Computed values

PBEsol ΔSCF on r²SCAN geometries gives P_Si–Hf_Si in beta-Si3N4 (charge +1, atom: P with 4 N at 1.60 to 1.66 Å, part of the defect) (remark: such values missed their lab check, which had only other elements) a core-level P 2p binding-energy shift (relative to P on Si's site at charge +1) of -0.23 eV. HSE06 ΔSCF on r²SCAN geometries predicts that V_In–Se_P in cubic InP (F-43m) (charge -2, atom: P with 3 In at 2.52 to 2.53 Å, 2.2 Å from the defect) (remark: such values missed their lab check, which had only other elements; one k-point can split like atoms by about 0.3 eV) has a core-level P 2p binding-energy shift (relative to the perfect crystal) of -1.06 eV.